First-principles data

crystal  symmetry  method  remark  formation energy [eV per atom]
orthorhombic LiZrNO  Pmmn  DFT (LDA)  doubtful: it includes the strain energy of another functional's geometry  -2.44